Simulation summary

monoclinic HfO2 [P21/c], F on O's site next to a vacancy of O, charge 0, spin 1/2, on the O site with 4 Hf at a mean 2.20 Å and the O site with 3 Hf at a mean 2.08 Å, about C1 symmetry, nucleus: Hf with 7 O at 2.04 to 2.27 Å, 3.57 Å from the atom with the most spin by HSE (remark: hardly checked against measurements for such a metal; the orbital term is left out, and may be large; the isotropic part lacks core polarization) => hafnium-177 hyperfine interaction tensor eigenvalue closest to zero 8.44 MHz, ¹⁷⁷Hf HFC principal value A_ii (second largest in magnitude) 9.33 MHz, ¹⁷⁷Hf A-tensor eigenvalue of largest magnitude 9.55 MHz
HfZrO₄ (hafnium zirconium oxide) [Pc, #7], hafnium vacancy, polar orthorhombic phase, Hf and Zr in alternate (001) planes, charge -3, spin 1/2, about C1 symmetry, nucleus: Hf with 7 O at 2.04 to 2.26 Å, 3.21 Å from the atom with the most spin by HSE (remark: this charge is never the stable one; the isotropic part lacks core polarization) => hafnium-177 hyperfine interaction tensor eigenvalue closest to zero -2.67 MHz, ¹⁷⁷Hf HFC principal value A_ii (second largest in magnitude) -2.76 MHz, ¹⁷⁷Hf A-tensor eigenvalue of largest magnitude -3.09 MHz
hafnon (HfSiO₄), hafnium vacancy, charge -1, spin 1/2, about C1 symmetry, nucleus: Hf with 8 O at 2.09 to 2.28 Å, 4.23 Å from the atom with the most spin by HSE (remark: this charge is never the stable one; the isotropic part lacks core polarization) => hafnium-177 hyperfine interaction tensor eigenvalue closest to zero -0.95 MHz, ¹⁷⁷Hf HFC principal value A_ii (second largest in magnitude) -1.29 MHz, ¹⁷⁷Hf A-tensor eigenvalue of largest magnitude -1.38 MHz